Calculated properties

crystal  symmetry  system  theory  remark  result
Pb2SnS2Te(11-20) surface  P-3m1  t_film = 6.4 Å  PET-MAD-S 1.6 (machine-learned potential)  -  surface energy per unit area 0.50 J/m²
PtCuTe4  P2/m  Ag_Cu defect, 1-in-8 replacement  r²SCAN  -  density of states N(E) averaged over approximately E_F ± 0.4 eV 0.465 states/eV per atom
Ga3Al2P4Sb  R3m  -  PBEsol  -  Hill shear modulus 40.33 GPa; Young's modulus (Voigt–Reuss–Hill average) 102.4 GPa; single-crystal elastic constant C11 131.1 GPa; single-crystal elastic constant C12 48.18 GPa; single-crystal elastic constant C13 39.52 GPa; single-crystal elastic constant C33 152.2 GPa
KNaSn2Cl6  R3  neutral Cl vacancy (site 1 of 2), 30-atom cell  HISS  -  calculated largest spacing between adjacent energy levels near the Fermi level 2.091 eV; calculated E_gap (HOMO-LUMO) 1.696 eV; net μ_spin per cell 1 μB; maximum local spin moment 0.281 μB
Sc3PdNi2(110) surface  P4/mmm  t_film = 4.5 Å  r²SCAN+rVV10  -  work function 3.35 eV
InAl4P4Sb  R3m  neutral P-on-In antisite, 40-atom cell, from the pure elements  rev-vdW-DF2  doubtful: it includes the strain energy of another functional's geometry  defect formation enthalpy ΔH_f 1.68 eV
Mo6PtGa  Pm-3  neutral Ga-on-Mo antisite, 32-atom cell  r²SCAN  -  density of states N(E) averaged over approximately E_F ± 0.4 eV 0.670 states/eV per atom
orthorhombic CaZrO3  Pnma  -  r²SCAN  -  m_e* 0.85 m0